Computed values

When Ba2ZrTiO6 (No. 123) (+3% strain along the [001] axis, no transverse cell relaxation) is calculated with PBEsol, the E(ε) − E(0) is 11.09 meV per atom and the uniaxial stress (+ tensile, − compressive) is 8.268 GPa. When gallium mononitride (GaN) (+2% (0001) biaxial strain) is calculated with PET-OMat-S (machine-learned potential), the E(ε) − E(0) is 11.69 meV per atom and the average in-plane stress (tensile positive) is 7.545 GPa. When HfTiZr2O8 (No. 121) (+1.5% (001) biaxial strain) is calculated with PBEsol+U, the E(ε) − E(0) is 7.628 meV per atom and the average in-plane stress (tensile positive) is 7.331 GPa. When MgCo6Si4Ge2 (P3m1) (-2% biaxial strain in the (0001) plane) is calculated with SevenNet-l3i5 (machine-learned potential), the E(ε) − E(0) is 10.62 meV per atom and the average in-plane stress (tensile positive) is -7.147 GPa. When Ba2ScTaO6 (No. 25) (uniaxial strain ε = -1.5% along [100]) is calculated with PBE, the E(ε) − E(0) is 2.742 meV per atom and the uniaxial stress (+ tensile, − compressive) is -4.019 GPa. When CdZn3O4 (No. 6) (-1.5% (001) biaxial strain) is calculated with HSE06 (remark: doubtful: it includes the strain energy of another functional's geometry), the E(ε) − E(0) is -2.171 meV per atom. When titanium(IV) oxide (TiO2) (No. 154) (+1.6% (0001) biaxial strain) is calculated with PBE, the E(ε) − E(0) is 2.118 meV per atom and the average in-plane stress (tensile positive) is 1.114 GPa. We ran LDA on CuPt-ordered InGaAs2 (-1.2% (0001) biaxial strain) and found that its E(ε) − E(0) is 3.045 meV per atom and its average in-plane stress (tensile positive) is -1.679 GPa. We ran LDA on SiGe (No. 156) (under +2.25% shear between [1-100] and [0001]) and found that its E(ε) − E(0) is 1.601 meV per atom and its τ is 1.087 GPa. We ran PET-OMat-S+D3(BJ) (machine-learned potential) on Pb2AlTaO6 (No. 123) (under +4.5% shear between [001] and [110]) and found that its E(ε) − E(0) is 8.502 meV per atom and its τ is 4.898 GPa. We ran PET-MAD-S 1.6 (machine-learned potential) on Hf4ZrN5 (No. 139) (+2% (001) biaxial strain) and found that its E(ε) − E(0) is 15.42 meV per atom and its average in-plane stress (tensile positive) is 10.01 GPa. When fluorite-type cobalt disilicide (No. 225) (under +6.75% shear between [110] and [001]) is calculated with GFN1-xTB (tight binding), the E(ε) − E(0) is 10.86 meV per atom and the τ is 3.718 GPa. We ran rigid-ion Morse (force field) on ZrSi2O6 (No. 21) (uniaxial strain ε = +1% along [100]) and found that its E(ε) − E(0) is 0.507 meV per atom and its uniaxial stress (+ tensile, − compressive) is 0.925 GPa. We ran MACE-MPA-0+D3(BJ) (machine-learned potential) on GdAlO3 (R-3c) (+2% uniaxial strain along [1-100]) and found that its E(ε) − E(0) is 3.731 meV per atom and its uniaxial stress (+ tensile, − compressive) is 5.725 GPa. When In2Ga2SeTe3 (Pmm2) (+3% shear strain between [001] and [100]) is calculated with MACE-MPA-0 (machine-learned potential), the E(ε) − E(0) is 1.994 meV per atom and the τ is 0.757 GPa. We ran LDA on PbSnSeTe (No. 123) (uniaxial strain ε = -2% along [110]) and found that its E(ε) − E(0) is 5.982 meV per atom and its uniaxial stress (+ tensile, − compressive) is -3.287 GPa. When Sn3Ge3N8 (No. 174) (uniaxial strain ε = -1% along [1-100]) is calculated with PBEsol, the E(ε) − E(0) is 0.571 meV per atom and the uniaxial stress (+ tensile, − compressive) is -1.158 GPa. When Ta2Co (No. 140) (-1% (001) biaxial strain) is calculated with SevenNet-l3i5 (machine-learned potential), the E(ε) − E(0) is 2.697 meV per atom and the average in-plane stress (tensile positive) is -2.780 GPa. We ran PBE on Mg2Cd2S3Se (No. 65) (-1% (010) biaxial strain) and found that its E(ε) − E(0) is 1.945 meV per atom and its average in-plane stress (tensile positive) is -1.434 GPa. We ran PET-OMat-S (machine-learned potential) on calcium carbonate (CaCO3) (No. 62) (-1% (010) biaxial strain) and found that its E(ε) − E(0) is 0.726 meV per atom and its average in-plane stress (tensile positive) is -0.931 GPa. When CaIn2Si2 (No. 99) (+2% (001) biaxial strain) is calculated with MACE-MPA-0 (machine-learned potential), the E(ε) − E(0) is 2.277 meV per atom and the average in-plane stress (tensile positive) is 0.606 GPa. We ran PBEsol on Cu2ZnHfS4 (No. 82) (+2% strain along the [110] axis, no transverse cell relaxation) and found that its E(ε) − E(0) is 2.508 meV per atom and its uniaxial stress (+ tensile, − compressive) is 2.230 GPa. We ran PBE on ScGaBi2O6 (R3) (+1.6% uniaxial strain along [11-20], other dimensions held) and found that its E(ε) − E(0) is 1.782 meV per atom and its uniaxial stress (+ tensile, − compressive) is 3.046 GPa. We ran PBEsol on Zn4S3Te (No. 8) (-3% (001) biaxial strain) and found that its E(ε) − E(0) is 14.48 meV per atom and its average in-plane stress (tensile positive) is -3.609 GPa.